First-principles data

monoclinic zirconia (space group P21/c), fluorine atom occupying an oxygen lattice site neighboring an aluminum atom occupying a zirconium lattice site
functional: DFT (r2SCAN)
relative energy of the most stable configuration found at 4.91 Å separation (q = 0, closest pair set to zero): 0.39 eV
relative energy of the most stable configuration found at 5.02 Å separation (q = 0, closest pair set to zero): 0.43 eV

wurtzite GaN (space group P63mc), As on N's site next to Sc on Ga's site
functional: DFT (r2SCAN)
relative energy of the most stable configuration found at 3.23 Å separation (q = 0, closest pair set to zero): -0.60 eV
relative energy of the most stable configuration found at 3.73 Å separation (q = 0, closest pair set to zero): -0.27 eV
relative energy of the most stable configuration found at 3.74 Å separation (q = 0, closest pair set to zero): -0.21 eV
relative energy of the most stable configuration found at 4.54 Å separation (q = 0, closest pair set to zero): -0.09 eV

diamond cubic silicon (space group Fd-3m), substitutional carbon impurity neighboring a substitutional boron impurity
functional: DFT (r2SCAN)
relative energy of the most stable configuration found at 3.85 Å separation (q = -1, closest pair set to zero): -0.59 eV
relative energy of the most stable configuration found at 4.52 Å separation (q = -1, closest pair set to zero): -0.76 eV
relative energy of the most stable configuration found at 5.45 Å separation (q = -1, closest pair set to zero): -0.73 eV

monoclinic HfO2 (space group P21/c), N on O's site next to Sc on Hf's site
functional: DFT (r2SCAN)
relative energy of the most stable configuration found at 4.6 Å separation (q = -2, closest pair set to zero): -0.20 eV
relative energy of the most stable configuration found at 4.92 Å separation (q = -2, closest pair set to zero): -0.23 eV

4H-SiC (space group P63mc), Al on Si's site next to F on C's site
functional: DFT (r2SCAN)
relative energy of the most stable configuration found at 3.61 Å separation (q = +2, closest pair set to zero): 1.03 eV

β-Ga2O3 (space group C2/m), Be on Ga's site next to Zn on Ga's site
functional: DFT (r2SCAN)
relative energy of the most stable configuration found at 4.47 Å separation (q = -2, closest pair set to zero): -0.05 eV